Formula & Space group & Theory & Result \\
\hline
H2SSc2Se & P-3m1, No. 164 & r2SCAN & density 4.222 g/cm³; mean distance to the nearest neighbour 2.276 Å; lattice constant a 3.545 Å; lattice constant c 7.334 Å; mean distance from the Sc site to its 3 nearest neighbours 2.047 Å \\
MoNb2TaTi2 & Cmmm, No. 65 & r2SCAN & density 8.957 g/cm³; mean distance to the nearest neighbour 2.784 Å; lattice constant a 3.238 Å; lattice constant b 4.647 Å; lattice constant c 13.76 Å; mean distance from the Ti site to its 8 nearest neighbours 2.837 Å \\